DFT results

Crystal  Symmetry  Method  Remark  Energy of mixing from AuAg3In and AuPd3In in the R3m structure [meV/atom]
In2Pd3Ag3Au2  No. 6  PW91  doubtful: it includes the strain energy of another functional's geometry  -25.18